| formula | symmetry | system | method | remark | result | experimental value |
|---|---|---|---|---|---|---|
| beta-gallium(II) sulfide | P6₃/mmc, no. 194 | 2D sheet, 2 ML | LDA | - | hole effective mass (harmonic mean over directions) 3.233 mₑ | - |
| (110) rock salt barium sulfide surface | Fm3̄m, no. 225 | d_slab = 6.8 Å | PBE+D3(BJ) | - | calculated E_g 1.10 eV | bulk BaS (NaCl type, Fm-3m): band gap = 3.81 eV (single crystal, 2 K, indirect, X conduction band to Gamma valence band) |
| Al2 Co1 Ni1 | - | film with its surfaces parallel to the (110) planes, about 8 Å thick, with iron in place of the outermost aluminum | PBEsol | - | DOS near E_F (about ±0.2 eV) 0.631 states/eV per atom; spin polarization ratio near the Fermi energy -27.33 %; maximum local spin moment 2.892 μ_B | - |
| delta′-Ti2N | I41/amd | (110) surface, 7.3 Å film | PET-OMat-S (machine-learned potential) | - | surface energy 2.54 J m⁻² | - |
| Mn1 Ni1 O4 Ti1 | Imma, no. 74 | - | SevenNet-0 (machine-learned potential) | not the ground state | volume per atom 11.3 Å³/atom | - |
| C | - | Li substituting for C in a sheet, 1.39% Li | r2SCAN+rVV10 | doubtful: the moment doesn't fit the electron count, so bands are partly filled on this k-mesh | calculated electronic gap between occupied and empty levels 0.000 eV | - |
| rhodium (Rh) | - | (111) facet, d_slab = 4.4 Å | r2SCAN | doubtful | DOS near E_F (about ±0.2 eV) 1.752 states/eV per atom | - |
| Hf2MnCo | P4/mmm | (110) surface, 8.8 Å film | PBE | doubtful | work function φ 4.26 eV | - |
| Al6 As4 Bi1 Sb1 | C222, no. 21 | - | PET-OMat-S (machine-learned potential) | - | volume per atom 26.1 Å³/atom | - |
| chalcopyrite-type NaPN₂ | - | substitutional Ge impurity at the P site (Ge_P), 1/8 substitution | MACE-MPA-0 (machine-learned potential) | - | substitutional energy 1.54 eV | - |
| (100) Ga2 In1 Sb3 surface | I4̄m2, no. 119 | d_slab = 8.8 Å | r2SCAN+rVV10 | - | calculated E_g 0.69 eV | - |
| 4H-ZnSe | P63mc | (10-10) surface, 3.5 Å film | HSE06@PBE | - | calculated E_g^dir 3.168 eV | bulk ZnSe (zincblende, F-43m): band gap = 2.67 eV |
| (110) Cd1 O2 Pd1 surface | Pmna, no. 53 | d_slab = 7.0 Å | HSEsol | - | calculated E_g^dir 1.834 eV | - |
| (112̄0) Bi1 Na1 Se1 Te1 surface | R3m, no. 160 | d_slab = 4.4 Å | PBE | - | ⟨d_NN⟩ 2.778 Å; vertical distance between the film's topmost and bottommost nuclei 2.488 Å; minimum nearest-neighbour distance 2.677 Å | - |
| Cr1 Mo1 O12 W2 | Pmm2, no. 25 | - | PBEsol | - | ΔH_f -1.93 eV/atom | - |
| (112̄0) Al4 Ti1 surface | R3̄m, no. 166 | d_slab = 4.4 Å | r2SCAN | - | surface energy 1.27 J m⁻² | - |